First-principles data

Within r²SCAN0, BiAl2AsO6 [P-1] is found to have a net magnetization of 0.00 μ_B/atom.
Cd2RuCl6 [R-3] was studied in r²SCAN+rVV10, where its net magnetization equals 0.00 μ_B/atom.